DFT results

r2SCAN+U gives NiGaMoO₄ in Imma a total magnetic moment per atom of 0.00 μB/atom.
r2SCAN+U predicts that Li₁₀MnFe₆(AsO₄)(PO₄)₇ in P1 (remark: the magnetic order is undecided) has a total magnetic moment per atom of 0.09 μB/atom.
r2SCAN meta-GGA predicts that Ba₂AgC in Pbam (remark: the magnetic order is undecided) has a total magnetic moment per atom of 0.12 μB/atom.
r2SCAN meta-GGA gives YCoSi2 in R-3m a total magnetic moment per atom of 0.00 μB/atom.